First-principles data

compound & symmetry & case & expt. & theory & remark & result \\
\hline
PbIn16Se7S16 & C2 & (51-1) surface & - & r2SCAN & may be polar & γ$_{surf}$ 0.36 J m-2 \\
tetragonal Li$_{4}$HgCdSn$_{2}$S$_{8}$ & P$\bar{4}$ & - & - & r²SCAN+rVV10 & - & crystal density 3.84 g/cm^3; energy above the convex hull of competing phases 4 meV atom⁻¹; cohesive energy of the solid 3.44 eV per atom \\
monoclinic GaVO$_{4}$ & C2/m & - & - & HSE06 & - & theoretical smallest direct gap 3.90 eV \\
TaW4 & R-3m & - & Ta0.2W0.8 (alloy, Im-3m): Young's modulus 321 GPa (polycrystal, powder metallurgy, read from smoothed curve) & r2SCAN & - & G-modulus 137 GPa; modulus of elasticity 356 GPa \\
Bi2TiO5 & Cm & no spin & - & r2SCAN & - & formation enthalpy -2.01 eV per atom \\
monoclinic Pb$_{8}$Ti$_{15}$MoO$_{40}$ & Cm & - & - & r²SCANh & with spin-orbit coupling & energy above the convex hull of competing phases 65 meV atom⁻¹ \\
Mg12AsTe10Br & P-42m & - & - & r²SCAN+rVV10 & - & crystal density 3.66 g/cm^3; energy above the convex hull of competing phases 37 meV atom⁻¹; cohesive energy of the solid 3.15 eV per atom \\
monoclinic Sc$_{4}$Zr$_{2}$Cu$_{8}$Be$_{12}$Zn$_{3}$ & C2/m & - & - & r2SCAN & - & G-modulus 91 GPa; modulus of elasticity 217 GPa \\